According to DFT-PBEsol, ZrWTe8 (P422) (on the lattice of TiWTe8) (remark: without LO-TO splitting) has a highest optical phonon frequency at Γ of 212 cm-1.
At the MACE-MPA-0 (machine-learned potential) level, Si2Bi3PO14 (P1, No. 1) (remark: without LO-TO splitting) shows a highest optical phonon frequency at Γ of 1059 cm-1.
According to PET-OMAD-S (machine-learned potential), HfSi3C2Ge2 (P3m1) (remark: without LO-TO splitting) has a highest optical phonon frequency at Γ of 794 cm-1.
At the SevenNet-l3i5 (machine-learned potential) level, LaBiGa2O6 (P4/mmm, No. 123) (remark: without LO-TO splitting) shows a highest optical phonon frequency at Γ of 683 cm-1.
At the DFT-PBEsol level, lithium indium oxide (I41/amd, No. 141) (+3% biaxial strain in the (001) plane) (remark: without LO-TO splitting) shows a highest optical phonon frequency at Γ of 507 cm-1.
According to PET-MAD-S 1.6+D3(BJ) (machine-learned potential), vacancy-ordered double perovskite Cs2PdI6 (remark: without LO-TO splitting) has a highest optical phonon frequency at Γ of 202 cm-1.
According to SevenNet-0 (machine-learned potential), La2BiAl3O9 (Cmmm, No. 65) (remark: without LO-TO splitting) has a highest optical phonon frequency at Γ of 733 cm-1.
At the SevenNet-0 (machine-learned potential) level, Mg6Cd2CN (P4/mmm, No. 123) (remark: without LO-TO splitting) shows a highest optical phonon frequency at Γ of 531 cm-1.
According to DFT-PBEsol, Ga4N3Sb (Amm2, No. 38) (remark: without LO-TO splitting) has a highest optical phonon frequency at Γ of 598 cm-1.
At the DFT-PBEsol level, TaSi5Ge6 (C2, No. 5) (remark: without LO-TO splitting) shows a highest optical phonon frequency at Γ of 382 cm-1.
At the SevenNet-l3i5 (machine-learned potential) level, Pt2Au (P-3m1, No. 164) (remark: without LO-TO splitting) shows a highest optical phonon frequency at Γ of 124 cm-1.
According to PET-OMat-S+D3(BJ) (machine-learned potential), In3P2As (P3m1, No. 156) (+1.5% biaxial strain in the (0001) plane, other dimensions held) (remark: without LO-TO splitting) has a highest optical phonon frequency at Γ of 310 cm-1.
According to RPBE, LiCaSn2 (F-43m, No. 216) (remark: without LO-TO splitting) has a highest optical phonon frequency at Γ of 230 cm-1.
At the DFT-PBEsol level, Ti2N2O (Cmc21) (remark: without LO-TO splitting) shows a highest optical phonon frequency at Γ of 870 cm-1.
At the PET-OMat-S (machine-learned potential) level, Ti2Ag (I4/mmm) (+1.5% uniaxial strain along [110]) (remark: without LO-TO splitting) shows a highest optical phonon frequency at Γ of 284 cm-1.
According to DFT-PBE, AlInO3 (R-3c, No. 167) (remark: without LO-TO splitting) has a highest optical phonon frequency at Γ of 678 cm-1.
At the PET-OMAD-S (machine-learned potential) level, Hg2Zn3S4Se (R3m) (remark: without LO-TO splitting) shows a highest optical phonon frequency at Γ of 329 cm-1.
According to DFT-PBEsol, yttrium niobate (I-4m2, No. 119) (remark: without LO-TO splitting) has a highest optical phonon frequency at Γ of 688 cm-1. As measured, YNbO4 (M fergusonite (monoclinic), C2/c) has a highest zone-centre phonon of 832 cm⁻¹ (Raman-active modes only, Raman spectroscopy).
According to r²SCAN+rVV10, LiCH3O3 (Pna21, No. 33) (-1.5% biaxial strain in the (001) plane) (remark: without LO-TO splitting) has a highest optical phonon frequency at Γ of 3501 cm-1.
At the DFT-PBEsol level, AgCuI2 (P3m1, No. 156) (remark: without LO-TO splitting) shows a highest optical phonon frequency at Γ of 145 cm-1.
At the DFT-PBE level, HZO (P-4m2, No. 115) (+2% biaxial strain in the (001) plane) (remark: without LO-TO splitting) shows a highest optical phonon frequency at Γ of 614 cm-1.
At the Stillinger-Weber (force field) level, HgZn3Se4 (P3m1, No. 156) (remark: without LO-TO splitting) shows a highest optical phonon frequency at Γ of 329 cm-1.
According to CHGNet 0.3.0 (machine-learned potential), AlB2-type TiB2 (P6/mmm) (at 4 GPa) (remark: without LO-TO splitting) has a highest optical phonon frequency at Γ of 616 cm-1.
According to DFT-PBE, aluminum arsenate (I-4, No. 82) (on the lattice of AlPO4) (remark: without LO-TO splitting) has a highest optical phonon frequency at Γ of 923 cm-1.